Compound, System, Functional, Remark, Result
Langmuir–Hinshelwood step cyclo[CCCH2CHCHCCHCH](a) + O(a) → cyclo[CCCHCHCCHCHCH](a) + OH(a) over Rh(111), -, r2SCAN+rVV10//rev-vdW-DF2, not checked against measurements; the slab's lower magnetic state isn't used, "surface reaction energy ΔE, each adsorbate in its own cell -0.13 eV"
CCHCH(C)O* → CCHCHO* + C* on Ir(111), -, optB88-vdW//rev-vdW-DF2, not checked against measurements, "surface reaction energy ΔE, each adsorbate in its own cell -0.86 eV"
(110) face of silicon in which every outermost atom carries one hydrogen atom, "reaction Si-H* + BCl3 → Si-BCl2* + HCl, 1.25 nm² cell", rev-vdW-DF2//r2SCAN+rVV10, not checked against measurements, reaction energy from the separated reactants to the adsorbed products 0.63 eV; reaction energy between isolated reactants and isolated products 0.79 eV; energy required to desorb the gaseous product 0.15 eV
decomposition of adsorbed Si(CH3)2 to adsorbed SiCH3 and adsorbed CH3 on the Cu(111) surface, -, optB88-vdW//rev-vdW-DF2, not checked against measurements, "surface reaction energy ΔE, each adsorbate in its own cell 0.78 eV"
H transfer from adsorbed Hacac to the Mo(111) surface to form adsorbed acetylacetonate, "Hacac: acetylacetone (enol), acac: acetylacetonate", r2SCAN+rVV10//rev-vdW-DF2, not checked against measurements, "surface reaction energy ΔE, each adsorbate in its own cell -1.17 eV"
reaction cyclo[C(CH2CH3)(SiCl3)CHCHCHCH]* → cyclo[C(CH2CH3)(SiCl2)CHCHCHCH]* + Cl* on Si-terminated NiSi2(111), -, rev-vdW-DF2, not checked against measurements, "surface reaction energy ΔE, each adsorbate in its own cell -0.91 eV"
WOBr3(ads) → WOBr2(ads) + Br(ads) on the W(110) surface, -, rev-vdW-DF2, this method puts whole depositions too far uphill; a bond is so stretched that an adsorbate may be little more than its pieces, "surface reaction energy ΔE, each adsorbate in its own cell -0.36 eV"
elementary step CH3CHNCH3* → CH3CNCH3* + H* on the Si-terminated (011) surface of MnP-type RhSi (axes b < a < c), -, rev-vdW-DF2, not checked against measurements, "surface reaction energy ΔE, each adsorbate in its own cell 0.00 eV"